| compound | symmetry | system | method | isotropic hyperfine parameter A_iso of ¹⁴N [MHz] | dipolar hyperfine coupling T of ¹⁴N (A∥ = A_iso + 2T) [MHz] | C_Q(¹⁴N) [MHz] | ∫(ρ↑ − ρ↓) dV over the atom's Voronoi cell [electrons] |
|---|---|---|---|---|---|---|---|
| wurtzite AlN | P6_3mc, no. 186 | technetium substituting for aluminum (Tc(Al)), charge +2, spin 1, about C3v symmetry, nucleus: N with 1 Tc at 1.94 Å and 3 Al at 1.96 Å, 1.94 Å from the atom with the most spin | DD-PBE0 on HSE06 geometries | -1.00 | -1.86 | 1.49 | 0.106 |